Computed values

crystal & symmetry & system & method & density of states within about 0.2 eV of the Fermi level [states/eV per atom] \\
\hline
Hf2TaSe6 & R-3, rhombohedral & 2D sheet, 2L & v2-sregTM & 0.425 \\
In4GeS3 & I4/mmm, tetragonal & - & HSE & 0.229 \\
(100)-oriented NbFeGe surface & Pnma, orthorhombic & 12.5 Å thick layer & HSE & 0.553 \\
Zr2NbSe6 & C2/m, monoclinic & 2D sheet, 2L & r2SCAN+D3(BJ) & 0.360 \\
Y5Ir4Ni & P4/mmm, tetragonal & - & r²SCAN & 0.504 \\
Cr & Im-3m & (311) surface, 6.4 Å film & MS1 & 1.002 \\
Zr2Zn3 & Cmcm & (001) surface, 8.4 Å film & HSE & 0.907 \\
(100)-oriented ZrTaAg surface & P4/nmm, tetragonal & 8.5 Å thick layer & HSE & 0.593 \\